First-principles data

| crystal | symmetry | system | theory | remark | result | lab value |
|---|---|---|---|---|---|---|
| molybdenum(IV) selenide (MoSe2) | - | 2D sheet, parallel bilayer, Se-on-Mo stacking | HSE06@PBE | doubtful | valence band maximum below the vacuum level 5.22 eV | - |
| trigonal SnTiS2Se2 | No. 156 | - | DFT-LDA | doubtful: it includes the strain energy of another functional's geometry | formation energy from the elements -0.91 eV per atom | - |
| trigonal PtPdCs4C4 | No. 164 | periodic 1/1 multilayer | PET-MAD-S 1.6 (machine-learned potential) | - | volume 29.1 Å3/atom | - |
| PtSSe | - | 2D sheet, parallel bilayer, S-on-Pt stacking | PBE+D3(BJ) | doubtful | valence band maximum below the vacuum level 4.90 eV | - |
| ZrSnSe4 | C2/m | - | DFT-LDA | - | calculated E_g 0.00 eV | - |
| rhombohedral ordered NaTa0.5Nb0.5O3 | No. 146 | - | BLYP | - | calculated E_g 2.59 eV | - |
| trigonal FePb2Se2Te | No. 156 | - | GGA-PBEsol | - | net spin moment 0.63 μ_B/atom | - |
| monoclinic ordered ZnSe0.5Te0.25S0.25 | No. 6 | periodic 2/2 multilayer | optB88-vdW | - | volume 24.7 Å3/atom | - |
| germanium carbide (GeC) | - | 2D sheet, bilayer, one layer rotated by 180°, C directly above Ge | GGA-PBE | - | valence band maximum below the vacuum level 4.88 eV | - |
| molybdenum(IV) telluride (MoTe2) | - | 2D sheet, bilayer, one layer rotated by 180°, Te directly above Mo | DFT-LDA | - | binding energy per unit area between the two layers 0.249 J/m² | - |
| vanadium(IV) telluride (VTe2) | - | 2D sheet | PBE+D3(BJ) | - | a 3.515 Å; mean nearest-neighbor separation 2.682 Å; geometric thickness (center to center of the outermost atoms) 3.508 Å | - |
| half-Heusler CoMnSb | - | - | GGA-PBE | - | net spin moment 1.00 μ_B/atom | saturation moment per atom = 1.33 μB (C1b) |
| bismuth(III) telluride (Bi2Te3) | - | 2D sheet, parallel-stacked bilayer, Te on top of Te | DFT-LDA | - | valence band maximum below the vacuum level 5.31 eV | - |
| TiMoSiGe | P-6m2 | 2 + 2 superlattice | r²SCAN | - | volume 15.4 Å3/atom | - |
| orthorhombic ordered Cs0.5Rb0.5AuTe | No. 25 | periodic 1/1 multilayer | GGA-PBEsol | doubtful | hole conductivity effective mass (directional harmonic mean) 0.341 mₑ | - |
| hexagonal FeMnNi2 | No. 187 | periodic 1/1 multilayer | SevenNet-l3i5 (machine-learned potential) | - | volume 10.8 Å3/atom | - |
| Sr2ZrTiO6 | Pmm2 | - | r²SCAN | - | volume 13.3 Å3/atom | - |
| BiTeF | P63mc | - | HSE06@PBE | doubtful: differences from other cells or methods may come from unequal k-meshes, smearings or other settings | calculated E_g 1.70 eV | - |
| NbMoSe2S2 | Pm | 2 + 2 superlattice | PBE+D3(BJ) | - | DOS within ~0.4 eV of E_F 0.454 states/eV per atom | - |
| Y4AlGaN6 | P-3m1 | 2 + 2 superlattice | PET-OMAD-S (machine-learned potential) | - | formation energy from the elements -1.38 eV per atom | - |
| BiSbTe3 | - | 2D sheet, parallel-stacked bilayer, Te on top of Te | PBE+D3 | doubtful | valence band maximum below the vacuum level 4.97 eV | - |
| PbCl2 | - | sheet, two layers, parallel, Cl over a deeper Cl | rev-vdW-DF2 | - | valence band maximum below the vacuum level 7.41 eV | - |
| tetragonal PtPdSr | No. 115 | periodic 2/2 multilayer | WC | - | DOS within ~0.4 eV of E_F 0.540 states/eV per atom | - |
| tetragonal ordered Be4CuMg0.5Cd0.5 | No. 115 | periodic 2/2 multilayer | GGA-PBE | - | formation energy from the elements 0.02 eV per atom | - |
| orthorhombic NbTiSiGe | No. 25 | - | PET-OMat-S (machine-learned potential) | doubtful: it relaxed to a cell whose proportions differ from the given one's by over 8% | Hill-averaged shear modulus G_H 47.33 GPa; Young's modulus (Voigt–Reuss–Hill average) 127.0 GPa; maximum phonon frequency at Γ (simulation cell) 375.3 cm-1 | - |
| L21 TiMnCo2 | - | - | RPBE | - | DOS within ~0.4 eV of E_F 0.538 states/eV per atom; degree of spin polarisation around E_F 53.91 %; largest local magnetic moment (spin contribution) 3.082 Bohr magnetons | - |
| NbMoSe4 | Cm | - | PBE+D3(BJ) | - | formation energy from the elements -0.76 eV per atom | - |
| monoclinic ordered In0.25Ga0.25Al0.5As0.25P0.5Sb0.25 | No. 6 | periodic 1/1 multilayer | GGA-PBEsol | - | crystallographic density D_x 4.258 g cm⁻³; mean nearest-neighbor separation 2.450 Å; a 7.063 Å; cell length b 4.090 Å; c-axis lattice parameter 7.109 Å; β angle of the conventional unit cell 109.2 deg | - |
| InGaO2 | - | sheet, two layers, turned 180°, O over O | GGA-PBE | doubtful: the smearing may have much effect on the result | calculated E_g 0.26 eV | - |
| tetragonal ZnAgMn6CN | No. 99 | periodic 1/1 multilayer | GGA-PBEsol | - | crystallographic density D_x 7.950 g cm⁻³; mean nearest-neighbor separation 2.047 Å; a 3.789 Å; c-axis lattice parameter 7.696 Å; average distance from N to its 6 nearest neighbors 1.904 Å; average distance from C to its 6 nearest neighbors 1.912 Å | - |
| trigonal MoTaSe2S2 | No. 156 | periodic 4/4 multilayer | SCAN | doubtful: it includes the strain energy of another functional's geometry | formation energy from the elements -0.90 eV per atom | - |
| trigonal Bi2SnInCu2Pd2 | No. 156 | periodic 1/1 multilayer | r2SCAN+rVV10 | - | volume 20.4 Å3/atom | - |